Computed values

ilmenite NiTiO$_3$ in No. 148, DFT+U geometry obtained with the r2SCAN functional
functional: PBEsol-1/2
calculated bandgap: 1.3 eV